Computed values

scandium(III) selenide (1 3 1) surface (C2/m), outermost layer Sc2Se3, subsurface Sc2Se3, from the bulk band edges by HSE06 -> ionisation energy 5.7 eV